When the (110) facet of HfFe<sub>2</sub>F<sub>8</sub> (#121) (7.0 Å slab) is calculated with HISS, the valence band maximum below the vacuum level is 8.56 eV.